{"compound": "AgVO3", "space_group": "R-3", "method": "r2SCAN", "mean Bader charge (Ag) [e]": 0.80, "mean Bader charge (V) [e]": 2.29, "mean Bader charge (O) [e]": -1.03}